Computed values

According to rev-vdW-DF2, a parallel bilayer of BN midway between Ab Bc and Ab Ca stacking (biaxial strain of -2%, stacking sequence read from the bottom up, capital letters denote anions) (remark: not checked against measurements; sensitive to the choice of valence shells) has an energy relative to Ab Bc stacking of 3.83 meV per unit cell and an interlayer distance between facing atomic planes of 3.316 angstrom.